| Compound | System | Method | Remark | Result |
|---|---|---|---|---|
| substrate-free cubic CeO2 film (Fm-3m fluorite phase, (111) orientation, 6 cation layers) | 1×2 cell, bare, doped with 1 Zr for Ce per 102 Å² cell, dopants in the middle layers | one-shot HSE06 on r²SCAN+rVV10 orbitals and geometries | not checked against measurements; one-shot gaps come out too wide in this compound; the k-mesh can miss a band edge | EA (average of both surfaces) 2.74 eV; computed bandgap (counting any surface states) 4.41 eV |
| unsupported (110) slab of rutile TiO2 (space group P42/mnm) containing 6 cation layers | 2×1 cell, bare, doped with 2 Sm for Ti and 1 O vacancy per 38 Å² cell, dopants in the outermost cation layer | one-shot HSE06 on r²SCAN+rVV10 orbitals and geometries | not checked against measurements; includes a lasting rearrangement of the host; one-shot gaps come out too wide in this compound; the k-mesh can miss a band edge; 4f levels left out | surface electron affinity on the side of the slab closer to the dopants 4.01 eV; electron affinity Eea of the film face away from the dopants 4.40 eV; computed bandgap (counting any surface states) 3.86 eV |
| free-standing (210) slab of antipolar orthorhombic (Pbca) Hf0.5Zr0.5O2 with 8 cation layers | indexed on a 10.0 × 5.2 × 5.1 Å cell, Hf and Zr in alternate planes, with 6 H2O taken up on each face per 73 Å² cell | r²SCAN+rVV10 | not checked against measurements; sensitive to the arrangement of H; the k-mesh can miss a band edge | bulk-referenced EA on the higher-vacuum-level side of the slab 1.92 eV; electron affinity measured from the bulk EC to the lower of the two surface vacuum levels 1.76 eV |
| unsupported ultrathin film of alpha-phase Ga2O3 (corundum, R-3c) consisting of 4 cation layers parallel to (11-20) | indexed on a 5.0 × 5.0 × 13.4 Å cell, bare | r²SCAN+rVV10 | not checked against measurements; the k-mesh can miss a band edge | electron affinity measured from the bulk EC to the mean of the two surface vacuum levels 4.87 eV |
| free-standing (111) slab of polar orthorhombic (Pca21) HfO2 with 5 cation layers | polar axis c, with 4 × (O replaced by 2 F) on each face per 45 Å² cell | one-shot HSE06 on r²SCAN+rVV10 orbitals and geometries | not checked against measurements; the k-mesh can miss a band edge | χ (P⁻ surface) 4.01 eV |
| a free-standing (110) film of 12 cation layers cut from anatase (I41/amd) TiO2 | with 3 H2O taken up on each face per 25 Å² cell | one-shot HSE06 on r²SCAN+rVV10 orbitals and geometries | not checked against measurements; some molecules are loosely bound and turn easily; sensitive to the arrangement of H; one-shot gaps come out too wide in this compound; the k-mesh can miss a band edge | electron affinity referenced to the higher of the slab's two vacuum levels 2.61 eV; EA (lower-vacuum-level face) 2.56 eV; computed bandgap (counting any surface states) 4.27 eV |
| free-standing α-PbO2-type (Pbcn) SnO2(001) slab with 4 cation layers | indexed on a 4.7 × 5.7 × 5.2 Å cell, bare | r²SCAN+rVV10 | not checked against measurements; it may have no barrier to the lower form; only metastable; the k-mesh can miss a band edge | electron affinity measured from the bulk EC to the mean of the two surface vacuum levels 6.37 eV |
| unsupported (01-11)-oriented slab of 6 cation layers from the P-3m1 hexagonal polymorph of La2O3 | indexed on a 3.9 × 3.9 × 6.1 Å cell, 2×1 cell, with 3 × (O replaced by 2 F) on each face per 55 Å² cell | r²SCAN+rVV10 | not checked against measurements; the k-mesh can miss a band edge | electron affinity measured from the bulk EC to the mean of the two surface vacuum levels 2.29 eV |
| free-standing (111) slab of polar orthorhombic (Pca21) ZrO2 with 2 cation layers | polar axis c, with 4 × (O replaced by 2 F) on each face per 46 Å² cell, faces named by its polarization as cut | HSE06 on r²SCAN+rVV10 geometries | not checked against measurements; the film left that phase as it relaxed, and what it became depends on the search; the phase may yet survive in DFT; the k-mesh can miss a band edge | χ (P⁻ surface) 4.92 eV |
| a free-standing (100) film of 8 cation layers cut from rock salt (Fm-3m) AlN | 2×2 cell, with 2 HF taken up on each face per 32 Å² cell | one-shot HSE06 on r²SCAN+rVV10 orbitals and geometries | not checked against measurements; it may have no barrier to the lower form; sensitive to the arrangement of H; only metastable; the k-mesh can miss a band edge | electron affinity measured from the bulk EC to the mean of the two surface vacuum levels 2.42 eV |